First-principles data

## a free-standing (110) film of 4 cation layers cut from rutile (P42/mnm) TiO2, in-plane lattice relaxed, with areas as cut, bare
one-shot HSE06 on r²SCAN+rVV10 orbitals and geometries results
remark: not checked against measurements; these methods wrongly put other TiO2 phases below rutile
energy relative to the bulk rutile (P42/mnm) phase: 132.2 meV per cation